Within B2GP-PLYP-D3(BJ)//ωB97X-D3(BJ), the gas-phase dissociative electron attachment e⁻ + SiHMeCl2 → SiHMeCl⁻ + Cl (remark: not checked against measurements) is found to have a thermochemical onset at 0 K of 3.24 eV.
the gas-phase dissociative ionization e⁻ + SnMe3(dmp) → SnMe2(dmp)⁺ + CH3 + 2 e⁻ (dmp: 3-dimethylaminopropyl) was studied in PBE0-D3(BJ)//ωB97X-D3(BJ) (remark: not checked against measurements), where its thermochemical onset at 0 K equals 7.26 eV.
the gas-phase electron-impact dissociative ionization ReBr4 + e⁻ → Br⁺ + ReBr3 + 2e⁻ was studied in B2GP-PLYP-D3(BJ)//ωB97X-D3(BJ) (remark: not checked against measurements), where its thermochemical onset at 0 K equals 14.58 eV.
the gas-phase dissociative electron attachment e⁻ + MoH2F3 → MoHF3 + H⁻ was studied in B2GP-PLYP-D3(BJ)//ωB97X-D3(BJ) (remark: not checked against measurements), where its thermochemical onset at 0 K equals 1.15 eV.
the NCO⁺ + SiF + 2e⁻ fragmentation channel of gas-phase SiF(NCO) under electron impact was studied in r2SCAN-D4//ωB97X-D3(BJ) (remark: not checked against measurements), where its thermochemical onset at 0 K equals 16.57 eV.
Within r2SCAN-D4//ωB97X-D3(BJ), the gas-phase DEA reaction C5F12 + e⁻ → CF3CF2CF2CF2CF2 + F⁻ (parent molecule: perfluoropentane) (remark: not checked against measurements) is found to have a thermochemical onset at 0 K of 1.85 eV.
Within r2SCAN-D4//ωB97X-D3(BJ), the gas-phase dissociative ionization e⁻ + BCl2(OMe) → BCl(OMe) + Cl⁺ + 2 e⁻ (remark: not checked against measurements) is found to have a thermochemical onset at 0 K of 18.05 eV.
the gas-phase dissociative electron attachment e⁻ + InH2Ph → InHPh⁻ + H was studied in r2SCAN-D4//ωB97X-D3(BJ) (remark: not checked against measurements), where its thermochemical onset at 0 K equals 1.42 eV.